Relaxed structures from a DFT study of these cases:
- interstitial H in Ta (P42/mnm)
- a neutral Ta vacancy in Ta (P42/mnm); the lowest of the inequivalent Ta sites
- H trapped at a vacancy in Ta (P42/mnm); the lowest of the inequivalent Ta sites
- H migration by the interstitial mechanism in Ta (P42/mnm)

They can include metastable forms, forms that only their symmetry keeps from distorting, and reference structures, such as a clean host or a free molecule. Many lattices were held, and may come from another functional. Learned potentials proposed many of the starting structures, and made any amorphous part.

A supercell (1 H and 120 Ta atoms), relaxed in r2SCAN:
121
Lattice="10.2208 10.2208 0 -10.2208 10.2208 0 0 10.2208 10.6167" pbc="T T T"
Ta -0.684 2.667 -0.001
Ta 1.31 4.763 0.003
Ta -1.316 5.463 0
Ta -4.037 6.182 0.001
Ta -4.755 8.906 0
Ta 5.458 8.912 0.003
Ta -2.667 10.91 -0.001
Ta 7.553 10.909 0
Ta 4.758 11.537 0
Ta -0.685 12.889 -0.001
Ta 4.039 14.26 0.001
Ta 1.317 14.978 0
H 4.606 5.616 0.87
Ta 3.215 7.004 1.341
Ta -1.855 8.374 1.331
Ta -8.365 12.068 1.329
Ta 1.851 12.073 1.331
Ta -3.243 13.468 1.329
Ta 6.964 13.482 1.323
Ta 3.259 17.18 1.323
Ta -1.849 18.59 1.329
Ta 1.072 9.151 2.65
Ta -0.357 3.8 2.654
Ta -2.443 5.801 2.655
Ta 0.353 6.426 2.653
Ta -4.424 7.778 2.654
Ta -6.422 9.87 2.653
Ta 3.796 9.87 2.653
Ta -3.798 10.575 2.656
Ta 6.422 10.578 2.655
Ta -1.074 11.295 2.653
Ta -5.797 12.667 2.652
Ta 4.424 12.666 2.655
Ta -0.354 14.021 2.656
Ta -7.792 14.636 2.664
Ta 2.443 14.643 2.654
Ta -5.104 15.326 2.694
Ta 5.111 15.332 2.655
Ta -2.445 16.021 2.652
Ta 0.353 16.644 2.652
Ta -4.417 18.012 2.664
Ta 1.073 19.371 2.652
Ta -1.073 21.515 2.652
Ta -1.851 8.372 3.976
Ta 1.853 12.07 3.976
Ta -3.258 13.483 3.99
Ta 6.963 13.483 3.985
Ta -6.955 17.173 3.993
Ta 3.256 17.183 3.983
Ta -1.851 18.594 3.976
Ta 1.852 22.29 3.976
Ta 0.688 7.555 5.308
Ta 2.667 9.531 5.308
Ta 0.001 10.22 5.307
Ta -2.666 10.909 5.309
Ta -5.464 11.531 5.308
Ta 4.755 11.533 5.309
Ta -0.684 12.886 5.309
Ta -6.181 14.258 5.316
Ta 4.037 14.259 5.308
Ta -8.909 14.977 5.312
Ta 1.312 14.978 5.307
Ta -1.31 15.684 5.308
Ta 8.909 15.686 5.308
Ta -4.035 16.402 5.316
Ta 6.185 16.405 5.308
Ta 0.685 17.777 5.304
Ta -4.755 19.131 5.312
Ta 5.466 19.131 5.307
Ta 2.666 19.755 5.305
Ta -0.001 20.443 5.308
Ta -2.667 21.133 5.308
Ta -0.687 23.109 5.308
Ta -1.851 8.371 6.638
Ta 1.854 12.07 6.638
Ta -3.255 13.481 6.633
Ta 6.96 13.485 6.629
Ta -6.96 17.179 6.632
Ta 3.255 17.184 6.626
Ta -1.851 18.595 6.64
Ta 1.851 22.29 6.64
Ta 1.074 9.149 7.961
Ta -1.073 11.293 7.963
Ta 4.425 12.668 7.962
Ta -0.352 14.018 7.963
Ta 2.443 14.644 7.963
Ta -5.108 15.329 7.965
Ta 5.104 15.338 7.951
Ta -2.44 16.021 7.963
Ta 7.776 16.02 7.962
Ta 0.357 16.644 7.96
Ta -4.423 17.997 7.964
Ta 5.796 17.998 7.963
Ta 1.073 19.37 7.958
Ta -6.423 20.089 7.962
Ta 3.799 20.087 7.96
Ta -3.799 20.796 7.962
Ta 6.424 20.794 7.963
Ta -1.075 21.516 7.959
Ta 4.425 22.884 7.963
Ta -0.355 24.242 7.962
Ta 2.444 24.863 7.963
Ta 0.354 26.865 7.962
Ta 1.855 12.068 9.283
Ta -3.254 13.479 9.294
Ta -6.961 17.179 9.294
Ta 3.237 17.203 9.283
Ta -1.855 18.594 9.284
Ta 8.371 18.591 9.283
Ta 1.851 22.294 9.284
Ta -3.26 23.706 9.296
Ta 0.001 10.221 10.615
Ta 4.016 14.22 10.589
Ta 6.223 16.427 10.589
Ta 0.673 17.781 10.613
Ta -7.552 19.75 10.615
Ta 2.662 19.767 10.614
Ta -0.003 20.446 10.614
Ta -5.464 21.746 10.614
Ta -1.304 25.907 10.614
Ta 0.691 27.996 10.615

A supercell (1 H and 120 Ta atoms), relaxed in r2SCAN:
121
Lattice="10.2208 10.2208 0 -10.2208 10.2208 0 0 10.2208 10.6167" pbc="T T T"
Ta -0.684 2.664 0.006
Ta 1.312 4.757 0.001
Ta -1.311 5.465 0.002
Ta -4.038 6.185 0.003
Ta 0.688 7.555 0
Ta 5.465 8.91 0.001
Ta -7.553 9.53 0.001
Ta 2.667 9.53 -0.001
Ta -10.22 10.22 0.002
Ta 7.555 10.908 0.006
Ta 4.755 11.532 0.003
Ta 4.035 14.26 0.003
Ta 0.688 17.776 0.001
Ta 3.263 6.954 1.319
Ta -1.851 8.373 1.331
Ta -8.365 12.071 1.332
Ta 1.851 12.069 1.331
Ta -3.261 13.485 1.306
Ta 6.964 13.482 1.329
Ta 3.258 17.181 1.323
Ta -1.853 18.589 1.331
Ta -3.798 10.578 2.649
Ta -5.793 12.665 2.649
Ta -0.357 14.019 2.649
Ta -5.109 15.33 2.622
Ta -2.443 16.017 2.649
Ta -0.352 3.8 2.656
Ta -2.444 5.801 2.654
Ta 0.355 6.423 2.653
Ta -4.424 7.779 2.652
Ta 1.074 9.148 2.654
Ta -6.424 9.87 2.655
Ta 3.798 9.867 2.653
Ta 6.422 10.572 2.656
Ta -1.073 11.293 2.65
Ta 4.423 12.666 2.655
Ta -7.774 14.643 2.66
Ta 2.441 14.642 2.652
Ta 5.109 15.333 2.654
Ta 0.352 16.644 2.655
Ta -4.424 17.994 2.66
Ta 1.073 19.37 2.656
Ta -1.073 21.514 2.655
Ta -1.851 8.371 3.975
Ta 1.853 12.069 3.975
Ta -3.218 13.443 3.962
Ta 6.961 13.485 3.986
Ta -6.96 17.177 3.984
Ta 3.256 17.182 3.985
Ta -1.855 18.593 3.977
Ta 1.853 22.294 3.977
Ta 0.689 7.555 5.309
Ta 2.667 9.53 5.308
Ta 0.002 10.22 5.309
Ta -2.664 10.896 5.309
Ta -5.464 11.52 5.307
Ta 4.753 11.537 5.307
Ta -0.672 12.886 5.309
Ta -6.223 14.236 5.307
Ta 4.036 14.262 5.307
H -4.272 14.492 5.311
Ta -8.921 14.979 5.307
Ta 1.317 14.984 5.307
Ta -1.3 15.686 5.307
Ta 8.904 15.688 5.307
Ta -4.014 16.443 5.307
Ta 6.182 16.405 5.307
Ta 0.686 17.778 5.309
Ta -4.758 19.143 5.307
Ta 5.46 19.125 5.307
Ta 2.665 19.753 5.308
Ta -0.002 20.444 5.309
Ta -2.668 21.135 5.308
Ta -0.69 23.109 5.309
Ta -1.851 8.371 6.641
Ta 1.853 12.068 6.641
Ta 6.961 13.485 6.629
Ta -6.96 17.177 6.631
Ta 3.256 17.182 6.631
Ta -1.855 18.593 6.639
Ta 1.853 22.294 6.639
Ta -3.217 13.442 6.654
Ta 1.074 9.148 7.964
Ta -1.073 11.293 7.967
Ta 4.423 12.666 7.96
Ta -0.357 14.019 7.968
Ta 2.441 14.642 7.962
Ta -5.108 15.33 7.992
Ta 5.109 15.333 7.961
Ta -2.442 16.017 7.966
Ta 7.777 16.022 7.96
Ta 0.352 16.644 7.962
Ta -4.424 17.994 7.954
Ta 5.797 18 7.962
Ta 1.073 19.37 7.962
Ta -6.422 20.087 7.964
Ta 3.797 20.091 7.962
Ta -3.799 20.793 7.961
Ta 6.423 20.798 7.968
Ta -1.073 21.513 7.962
Ta 4.427 22.886 7.966
Ta -0.352 24.241 7.961
Ta 2.447 24.863 7.955
Ta 0.356 26.864 7.964
Ta 1.851 12.069 9.285
Ta -3.261 13.485 9.31
Ta -6.957 17.175 9.296
Ta 3.258 17.181 9.292
Ta -1.853 18.589 9.285
Ta 8.369 18.594 9.285
Ta 1.856 22.292 9.284
Ta -3.257 23.702 9.287
Ta 4.035 14.26 10.61
Ta 6.183 16.406 10.611
Ta -4.756 19.131 10.613
Ta 0.001 20.441 10.615
Ta -2.666 21.129 10.611
Ta -5.466 21.753 10.612
Ta -0.684 23.106 10.611
Ta 1.312 25.199 10.613
Ta -1.311 25.907 10.612

A supercell (1 H and 120 Ta atoms), relaxed in r2SCAN:
121
Lattice="10.2208 10.2208 0 -10.2208 10.2208 0 0 10.2208 10.6167" pbc="T T T"
Ta -0.695 2.666 -0.001
Ta 1.306 4.754 0.003
Ta -1.314 5.465 0.001
Ta -4.038 6.179 0.001
Ta 0.685 7.553 0.001
Ta 5.461 8.912 0.001
Ta -7.555 9.522 0.004
Ta 2.665 9.534 0.001
Ta 0 10.22 0.002
Ta -2.667 10.903 0.002
Ta 7.549 10.909 0.001
Ta 4.755 11.534 0.004
Ta -0.687 12.886 0.001
Ta 4.035 14.26 0.003
Ta 1.31 14.979 0.003
Ta -1.314 15.682 0.001
H -6.594 12.684 0.941
Ta 3.255 6.968 1.323
Ta -1.851 8.37 1.332
Ta 1.851 12.071 1.333
Ta -3.249 13.483 1.325
Ta 6.96 13.482 1.324
Ta 3.255 17.175 1.324
Ta -1.856 18.591 1.332
Ta -8.421 12.044 1.352
Ta 1.071 19.372 2.65
Ta -0.356 3.797 2.655
Ta -2.445 5.799 2.656
Ta 0.35 6.424 2.657
Ta -4.425 7.781 2.656
Ta 1.071 9.15 2.656
Ta -6.425 9.866 2.658
Ta 3.796 9.869 2.655
Ta -3.803 10.582 2.651
Ta 6.42 10.574 2.657
Ta -1.076 11.294 2.657
Ta -5.776 12.68 2.701
Ta 4.422 12.666 2.655
Ta -0.356 14.021 2.654
Ta 2.441 14.641 2.656
Ta -7.785 14.663 2.668
Ta -5.113 15.336 2.654
Ta 5.11 15.332 2.655
Ta -2.446 16.022 2.656
Ta 0.351 16.643 2.655
Ta -4.426 17.998 2.654
Ta -1.077 21.514 2.653
Ta -1.852 8.371 3.977
Ta 1.851 12.07 3.977
Ta -3.259 13.481 3.991
Ta 6.964 13.482 3.986
Ta -6.966 17.187 3.988
Ta 3.257 17.178 3.986
Ta -1.853 18.594 3.977
Ta 1.867 22.3 3.987
Ta 0.687 7.557 5.31
Ta 2.668 9.535 5.311
Ta -0.001 10.222 5.308
Ta -2.666 10.906 5.309
Ta -5.464 11.526 5.333
Ta 4.759 11.533 5.303
Ta -0.689 12.888 5.308
Ta -6.181 14.256 5.317
Ta 4.037 14.26 5.306
Ta -8.907 14.98 5.313
Ta 1.311 14.98 5.309
Ta -1.314 15.685 5.31
Ta 8.908 15.685 5.309
Ta -4.037 16.405 5.309
Ta 6.183 16.406 5.306
Ta 0.685 17.777 5.307
Ta -4.755 19.131 5.305
Ta 5.463 19.128 5.309
Ta 2.668 19.75 5.308
Ta 0.002 20.445 5.31
Ta -2.665 21.13 5.31
Ta -0.684 23.108 5.31
Ta -1.851 8.371 6.64
Ta 1.846 12.072 6.638
Ta -3.258 13.478 6.636
Ta 6.964 13.48 6.63
Ta -6.964 17.182 6.633
Ta 3.256 17.182 6.63
Ta -1.85 18.593 6.64
Ta 1.856 22.29 6.644
Ta 4.415 12.672 7.945
Ta 1.073 9.149 7.964
Ta -1.073 11.294 7.96
Ta -0.354 14.02 7.962
Ta 2.441 14.648 7.963
Ta -5.11 15.333 7.965
Ta 5.111 15.336 7.957
Ta -2.443 16.019 7.963
Ta 7.778 16.02 7.961
Ta 0.354 16.644 7.963
Ta -4.423 17.998 7.957
Ta 5.797 18 7.963
Ta 1.072 19.37 7.963
Ta -6.423 20.092 7.969
Ta 3.797 20.09 7.965
Ta -3.8 20.797 7.965
Ta 6.421 20.797 7.965
Ta -1.074 21.514 7.965
Ta 4.422 22.89 7.972
Ta -0.356 24.24 7.964
Ta 2.441 24.864 7.966
Ta 0.352 26.863 7.961
Ta 1.841 12.063 9.28
Ta -3.261 13.483 9.297
Ta -6.964 17.179 9.295
Ta 3.258 17.184 9.293
Ta -1.849 18.591 9.285
Ta 8.364 18.589 9.285
Ta 1.851 22.292 9.288
Ta -3.262 23.699 9.293
Ta 4.043 14.313 10.585
Ta 6.183 16.409 10.609
Ta -4.758 19.116 10.612
Ta 10.212 20.434 10.613
Ta -5.441 21.734 10.563
Ta 0.683 27.994 10.615

A supercell (1 H and 120 Ta atoms), relaxed in r2SCAN:
121
Lattice="10.2208 10.2208 0 -10.2208 10.2208 0 0 10.2208 10.6167" pbc="T T T"
Ta -0.002 0 0
Ta -0.687 2.665 0.007
Ta 4.037 4.038 0
Ta 1.312 4.757 0.001
Ta -1.312 5.465 0.001
Ta 6.182 6.182 0.002
Ta 0.686 7.554 0.004
Ta -4.76 8.909 -0.001
Ta -7.556 9.534 -0.001
Ta 2.668 9.531 0.001
Ta 7.55 10.911 0
Ta -5.465 11.533 0
Ta 4.036 14.26 0
Ta 1.31 14.976 0.002
Ta -1.314 15.682 0.004
Ta 3.256 6.96 1.324
Ta -1.857 8.37 1.329
Ta -8.368 12.071 1.333
Ta 1.869 12.071 1.323
Ta -3.255 13.483 1.322
Ta 6.966 13.484 1.323
Ta 3.257 17.183 1.322
Ta -1.855 18.594 1.33
Ta -3.808 10.57 2.646
Ta -1.104 11.246 2.612
Ta 4.438 12.672 2.649
Ta -0.375 14.05 2.602
Ta 0.356 16.655 2.648
Ta -0.354 3.8 2.656
Ta -2.443 5.799 2.655
Ta 0.353 6.423 2.654
Ta -4.427 7.776 2.655
Ta 1.075 9.151 2.657
Ta -6.426 9.867 2.652
Ta 3.801 9.872 2.656
Ta 6.425 10.574 2.655
Ta -5.798 12.666 2.655
Ta -7.779 14.644 2.655
Ta 2.443 14.653 2.656
Ta -5.112 15.333 2.654
Ta 5.111 15.334 2.652
Ta -2.445 16.027 2.656
Ta -4.427 18 2.654
Ta 1.073 19.373 2.653
Ta -1.072 21.515 2.655
H 0.025 12.46 3.61
Ta -1.859 8.365 3.978
Ta 1.919 12.073 3.993
Ta -3.27 13.485 3.987
Ta 6.966 13.483 3.986
Ta -6.963 17.181 3.987
Ta 3.261 17.183 3.987
Ta -1.854 18.595 3.976
Ta 1.852 22.291 3.977
Ta 0.685 7.553 5.309
Ta 2.668 9.532 5.309
Ta -0.003 10.205 5.327
Ta -2.67 10.902 5.301
Ta -5.466 11.532 5.311
Ta 4.762 11.531 5.306
Ta -6.184 14.259 5.308
Ta 4.037 14.255 5.304
Ta -8.909 14.978 5.309
Ta 1.315 14.979 5.313
Ta -1.313 15.675 5.303
Ta 8.908 15.683 5.31
Ta -4.037 16.401 5.31
Ta 6.184 16.403 5.31
Ta 0.685 17.771 5.308
Ta -4.756 19.128 5.31
Ta 5.463 19.129 5.31
Ta 2.667 19.753 5.308
Ta 0.001 20.441 5.308
Ta -2.665 21.13 5.308
Ta -0.685 23.107 5.307
Ta -0.708 12.884 5.351
Ta -1.853 8.366 6.642
Ta 1.841 12.072 6.646
Ta -3.256 13.48 6.634
Ta 6.962 13.48 6.63
Ta -6.962 17.178 6.631
Ta 3.259 17.181 6.631
Ta -1.852 18.593 6.638
Ta 1.854 22.291 6.638
Ta 1.07 9.148 7.962
Ta -1.075 11.298 7.968
Ta 4.422 12.662 7.962
Ta -0.354 14.026 7.984
Ta 2.445 14.645 7.962
Ta -5.11 15.331 7.964
Ta 5.111 15.329 7.962
Ta -2.443 16.024 7.962
Ta 7.776 16.017 7.965
Ta 0.357 16.644 7.963
Ta -4.424 17.997 7.963
Ta 5.797 17.996 7.963
Ta 1.075 19.367 7.962
Ta -6.423 20.087 7.963
Ta 3.8 20.088 7.961
Ta -3.799 20.793 7.96
Ta 6.422 20.794 7.961
Ta -1.073 21.513 7.959
Ta 4.426 22.887 7.962
Ta -0.355 24.241 7.955
Ta 2.443 24.863 7.962
Ta 0.353 26.862 7.96
Ta 1.85 12.073 9.287
Ta -3.258 13.486 9.296
Ta -6.963 17.181 9.293
Ta 3.259 17.18 9.295
Ta -1.851 18.591 9.282
Ta 8.366 18.592 9.286
Ta 1.858 22.288 9.28
Ta -3.258 23.702 9.292
Ta -4.037 16.405 10.615
Ta 5.463 19.129 10.615
Ta 0.002 20.439 10.611
Ta -2.669 21.126 10.613
Ta 4.753 21.752 10.613
Ta -0.682 23.099 10.598
Ta 0.685 27.996 10.609

A supercell (1 H and 120 Ta atoms), relaxed in r2SCAN:
121
Lattice="10.2208 10.2208 0 -10.2208 10.2208 0 0 10.2208 10.6167" pbc="T T T"
Ta 0.002 0.004 0.002
Ta -0.684 2.671 0.002
Ta 1.313 4.758 -0.001
Ta 6.181 6.186 0.004
Ta 0.688 7.555 0.005
Ta -4.759 8.908 -0.001
Ta 5.471 8.916 0.003
Ta -7.553 9.534 0
Ta 2.67 9.533 0.001
Ta 0.001 10.218 0.002
Ta -2.67 10.905 0.001
Ta -5.465 11.533 -0.001
Ta 4.754 11.536 -0.001
Ta -0.687 12.876 0.003
H -0.771 17.058 1.196
Ta 3.26 6.962 1.323
Ta -1.853 8.371 1.332
Ta -8.368 12.072 1.332
Ta 1.853 12.069 1.332
Ta -3.258 13.476 1.321
Ta 6.962 13.487 1.321
Ta 3.26 17.177 1.319
Ta -1.887 18.647 1.338
Ta -0.355 3.8 2.657
Ta -2.444 5.801 2.651
Ta 0.354 6.423 2.657
Ta -4.426 7.778 2.653
Ta 1.074 9.149 2.657
Ta -6.423 9.869 2.658
Ta 3.797 9.869 2.656
Ta -3.799 10.575 2.654
Ta 6.418 10.579 2.652
Ta -1.072 11.291 2.657
Ta -5.797 12.665 2.653
Ta 4.426 12.666 2.654
Ta -0.356 14.017 2.657
Ta -7.777 14.644 2.652
Ta 2.448 14.639 2.652
Ta -5.109 15.33 2.655
Ta 5.111 15.333 2.652
Ta -2.45 16.009 2.665
Ta 0.395 16.631 2.706
Ta -4.427 17.997 2.655
Ta 1.077 19.378 2.658
Ta -1.078 21.514 2.653
Ta -1.852 8.372 3.975
Ta 1.852 12.071 3.978
Ta -3.255 13.486 3.985
Ta 6.964 13.483 3.984
Ta -6.964 17.181 3.985
Ta 3.254 17.18 3.987
Ta -1.852 18.583 3.986
Ta 1.852 22.294 3.977
Ta 0.686 7.555 5.31
Ta 2.668 9.532 5.309
Ta 0.001 10.221 5.31
Ta -2.665 10.912 5.306
Ta -5.462 11.534 5.309
Ta 4.756 11.533 5.309
Ta -0.683 12.889 5.311
Ta -6.184 14.259 5.307
Ta 4.038 14.261 5.306
Ta -8.909 14.978 5.302
Ta 1.316 14.982 5.307
Ta -1.308 15.687 5.313
Ta 8.909 15.684 5.299
Ta -4.034 16.401 5.303
Ta 6.182 16.406 5.306
Ta 0.688 17.782 5.328
Ta -4.757 19.13 5.308
Ta 5.465 19.132 5.308
Ta 2.669 19.756 5.309
Ta -0.002 20.444 5.311
Ta -2.669 21.129 5.309
Ta -0.687 23.107 5.311
Ta -1.856 8.376 6.636
Ta 1.854 12.07 6.641
Ta -3.256 13.481 6.631
Ta 6.961 13.482 6.629
Ta -6.961 17.181 6.63
Ta 3.258 17.184 6.635
Ta -1.853 18.594 6.644
Ta 1.854 22.292 6.639
Ta 7.773 16.022 7.949
Ta 1.075 9.147 7.968
Ta -1.072 11.294 7.962
Ta 4.423 12.666 7.962
Ta -0.353 14.02 7.967
Ta 2.444 14.643 7.962
Ta -5.111 15.332 7.959
Ta 5.109 15.332 7.962
Ta -2.444 16.02 7.962
Ta 0.354 16.643 7.973
Ta -4.423 17.999 7.961
Ta 5.794 18 7.964
Ta 1.073 19.371 7.966
Ta -6.421 20.09 7.961
Ta 3.798 20.091 7.962
Ta -3.799 20.797 7.963
Ta 6.423 20.796 7.957
Ta -1.075 21.514 7.966
Ta 4.425 22.887 7.961
Ta -0.359 24.241 7.967
Ta 2.442 24.862 7.957
Ta 0.351 26.864 7.958
Ta 1.853 12.073 9.286
Ta -3.258 13.488 9.293
Ta -6.965 17.181 9.292
Ta 3.259 17.18 9.297
Ta -1.852 18.59 9.287
Ta 8.365 18.599 9.277
Ta 1.852 22.292 9.285
Ta -3.256 23.702 9.291
Ta 4.037 14.259 10.614
Ta -1.311 15.687 10.615
Ta -4.037 16.404 10.614
Ta 7.553 21.146 10.611
Ta 4.036 24.48 10.612
Ta 1.316 25.19 10.608
Ta -1.327 25.866 10.566
Ta 0.697 28.002 10.604

A supercell (1 H and 120 Ta atoms), relaxed in r2SCAN:
121
Lattice="10.2208 10.2208 0 -10.2208 10.2208 0 0 10.2208 10.6167" pbc="T T T"
Ta -0.688 2.663 0.002
Ta 1.31 4.756 0.004
Ta -1.313 5.462 0.009
Ta -4.039 6.182 0.003
Ta 5.463 8.909 0
Ta -7.556 9.532 0
Ta 2.666 9.531 0
Ta -0.001 10.217 -0.001
Ta -2.671 10.906 0.003
Ta 7.552 10.907 0.001
Ta 4.754 11.53 0.002
Ta 4.036 14.257 0.004
Ta 1.312 14.972 0.002
Ta -1.312 15.678 0
Ta -4.034 16.403 0.009
Ta 3.256 6.959 1.324
Ta -1.851 8.37 1.334
Ta -8.377 12.068 1.331
Ta 1.85 12.073 1.329
Ta -3.259 13.482 1.319
Ta 6.963 13.48 1.326
Ta 3.258 17.179 1.323
Ta -1.855 18.581 1.331
Ta -5.816 12.662 2.645
Ta -0.309 14.005 2.595
Ta -0.357 3.799 2.654
Ta -2.445 5.8 2.657
Ta 0.352 6.422 2.654
Ta -4.424 7.779 2.654
Ta 1.073 9.147 2.651
Ta -6.425 9.864 2.654
Ta 3.799 9.865 2.654
Ta -3.805 10.581 2.659
Ta 6.423 10.568 2.656
Ta -1.074 11.284 2.653
Ta 4.427 12.662 2.656
Ta -7.783 14.644 2.655
Ta 2.453 14.642 2.658
Ta -5.114 15.328 2.656
Ta 5.113 15.331 2.656
Ta -2.445 16.021 2.651
Ta 0.355 16.646 2.652
Ta -4.422 17.992 2.654
Ta 1.072 19.368 2.652
Ta -1.075 21.512 2.653
Ta -1.853 8.372 3.977
Ta 1.857 12.072 3.978
Ta -3.317 13.446 3.995
Ta 6.962 13.481 3.987
Ta -6.963 17.178 3.986
Ta 3.261 17.182 3.987
Ta -1.849 18.594 3.977
Ta 1.846 22.291 3.975
H -1.566 14.286 4.061
Ta 0.687 7.555 5.306
Ta 2.668 9.532 5.308
Ta 0.003 10.223 5.308
Ta -2.661 10.905 5.309
Ta -5.465 11.529 5.307
Ta 4.756 11.531 5.308
Ta -0.677 12.886 5.32
Ta -6.186 14.253 5.307
Ta 4.039 14.261 5.312
Ta -8.91 14.977 5.31
Ta 1.323 14.986 5.316
Ta 8.908 15.685 5.31
Ta -4.041 16.403 5.307
Ta 6.184 16.405 5.312
Ta 0.694 17.786 5.307
Ta -4.756 19.129 5.31
Ta 5.466 19.129 5.31
Ta 2.669 19.756 5.309
Ta -0.001 20.444 5.307
Ta -2.669 21.13 5.309
Ta -0.688 23.108 5.306
Ta -1.3 15.733 5.363
Ta -1.852 8.37 6.64
Ta 1.85 12.075 6.64
Ta -3.257 13.477 6.645
Ta 6.963 13.484 6.63
Ta -6.964 17.18 6.631
Ta 3.26 17.181 6.633
Ta -1.85 18.593 6.642
Ta 1.852 22.293 6.638
Ta 1.073 9.148 7.963
Ta -1.07 11.295 7.958
Ta 4.422 12.666 7.959
Ta -0.357 14.022 7.971
Ta 2.443 14.645 7.967
Ta -5.113 15.33 7.965
Ta 5.112 15.332 7.965
Ta -2.449 16.021 7.979
Ta 7.778 16.02 7.965
Ta 0.35 16.646 7.96
Ta -4.427 17.998 7.961
Ta 5.798 17.998 7.964
Ta 1.073 19.37 7.96
Ta -6.424 20.09 7.965
Ta 3.798 20.087 7.964
Ta -3.8 20.794 7.963
Ta 6.422 20.795 7.963
Ta -1.075 21.513 7.961
Ta 4.423 22.884 7.964
Ta -0.354 24.241 7.953
Ta 2.443 24.864 7.964
Ta 0.354 26.864 7.957
Ta 1.852 12.07 9.286
Ta -3.262 13.48 9.3
Ta -6.963 17.182 9.294
Ta 3.26 17.18 9.296
Ta -1.856 18.59 9.289
Ta 8.368 18.592 9.285
Ta 1.852 22.289 9.282
Ta -3.262 23.698 9.291
Ta 4.036 14.259 10.615
Ta 0.686 17.774 10.615
Ta -4.76 19.129 10.615
Ta 10.218 20.438 10.615
Ta -5.466 21.753 10.609
Ta -0.69 23.1 10.598
Ta 0.687 27.992 10.613

A supercell (1 H and 120 Ta atoms), relaxed in r2SCAN:
121
Lattice="10.2208 10.2208 0 -10.2208 10.2208 0 0 10.2208 10.6167" pbc="T T T"
Ta -4.037 6.186 -0.001
Ta 6.184 6.186 0.001
Ta 0.686 7.557 -0.001
Ta 5.466 8.909 0.004
Ta -7.551 9.532 0
Ta 2.67 9.532 -0.001
Ta 0 10.222 0.004
Ta -2.666 10.907 0.004
Ta 4.761 11.532 0.012
Ta -0.689 12.889 0.005
Ta 4.04 14.261 0.009
Ta 1.313 14.982 0.004
Ta -1.313 15.686 0.001
Ta 0.686 17.778 0
Ta 3.256 6.961 1.321
Ta -1.851 8.372 1.332
Ta -8.365 12.078 1.315
Ta 1.853 12.07 1.338
Ta -3.263 13.479 1.321
Ta 6.963 13.48 1.324
Ta 3.258 17.18 1.323
Ta -1.853 18.592 1.331
Ta -4.425 7.782 2.65
Ta -5.797 12.674 2.624
Ta -7.78 14.647 2.646
Ta -0.351 3.797 2.651
Ta -2.443 5.8 2.652
Ta 0.354 6.423 2.655
Ta 1.074 9.149 2.654
Ta -6.428 9.879 2.661
Ta 3.798 9.869 2.654
Ta -3.804 10.582 2.665
Ta 6.423 10.575 2.653
Ta -1.075 11.294 2.655
Ta 4.425 12.668 2.659
Ta -0.355 14.02 2.655
Ta 2.444 14.644 2.656
Ta -5.112 15.333 2.658
Ta 5.113 15.334 2.656
Ta -2.445 16.018 2.653
Ta 0.352 16.643 2.652
Ta -4.426 17.998 2.655
Ta 1.072 19.373 2.654
Ta -1.073 21.515 2.65
Ta -1.85 8.371 3.977
Ta 1.854 12.074 3.979
Ta -3.264 13.475 3.984
Ta 6.962 13.483 3.986
Ta -6.965 17.181 3.986
Ta 3.258 17.175 3.986
Ta -1.855 18.591 3.976
Ta 1.804 22.268 3.953
Ta 0.686 7.559 5.308
Ta 2.671 9.534 5.308
Ta 0.005 10.223 5.308
Ta -2.656 10.905 5.308
Ta -5.438 11.52 5.308
Ta 4.758 11.535 5.308
H -7.087 12.57 5.308
Ta -0.687 12.892 5.308
Ta -6.18 14.305 5.308
Ta 4.038 14.261 5.308
Ta -8.92 14.983 5.308
Ta 1.311 14.98 5.308
Ta -1.312 15.685 5.308
Ta 8.909 15.691 5.308
Ta -4.031 16.414 5.308
Ta 6.185 16.404 5.309
Ta 0.686 17.771 5.308
Ta -4.754 19.135 5.308
Ta 5.469 19.124 5.308
Ta 2.665 19.73 5.308
Ta -0.008 20.432 5.308
Ta -2.667 21.132 5.308
Ta -0.696 23.112 5.308
Ta -1.85 8.371 6.64
Ta 1.854 12.074 6.638
Ta -3.264 13.475 6.633
Ta 6.962 13.483 6.631
Ta -6.966 17.18 6.631
Ta 3.258 17.175 6.631
Ta -1.855 18.591 6.641
Ta 1.804 22.268 6.664
Ta 1.074 9.149 7.962
Ta -1.074 11.294 7.961
Ta 4.425 12.668 7.958
Ta -0.355 14.02 7.961
Ta 2.443 14.644 7.961
Ta -5.112 15.333 7.958
Ta 5.113 15.334 7.961
Ta -2.445 16.018 7.963
Ta 7.778 16.02 7.964
Ta 0.352 16.643 7.964
Ta -4.426 17.998 7.961
Ta 5.796 18.003 7.967
Ta 1.072 19.372 7.963
Ta -6.423 20.09 7.963
Ta 3.793 20.1 7.955
Ta -3.798 20.796 7.964
Ta 6.417 20.803 7.952
Ta -1.073 21.515 7.966
Ta 4.424 22.895 7.993
Ta -0.351 24.239 7.966
Ta 2.441 24.867 7.97
Ta 0.355 26.865 7.962
Ta 1.853 12.07 9.279
Ta -3.263 13.479 9.296
Ta -6.965 17.182 9.295
Ta 3.258 17.18 9.294
Ta -1.853 18.592 9.286
Ta 8.37 18.592 9.284
Ta 1.856 22.299 9.302
Ta -3.258 23.701 9.293
Ta 0 10.222 10.612
Ta -0.689 12.889 10.612
Ta 4.04 14.261 10.608
Ta 1.312 14.981 10.613
Ta -1.313 15.685 10.616
Ta -4.755 19.13 10.613
Ta 7.555 21.128 10.613
Ta -5.46 21.753 10.605
